Simulation summary

According to r2SCAN+U, indium gallium vanadium fluoride (InGaVF₆) (P312, No. 149) has an effective mass of electrons of 0.85 m₀. According to DFT-r2SCAN, thallium barium protactinium oxide (TlBa₂PaO₆) (C2/m, No. 12) has an effective mass of electrons of 3.50 m₀. At the r2SCAN+rVV10 level, K₂PdPo₂ (Immm, No. 71) shows an effective mass of electrons of 0.33 m₀. According to r2SCAN+rVV10, Ca(NH₃)₂Br₂ (C2/m, No. 12) has an effective mass of electrons of 0.42 m₀.